We ran HSE06 hybrid DFT on rhombohedral BiO6SbSr2 in R-3 and found that its a is 5.988 Å, its c-axis lattice parameter is 14.24 Å, its theoretical density is 6.784 g/cm³ and its average nearest-neighbour interatomic distance is 2.127 Å.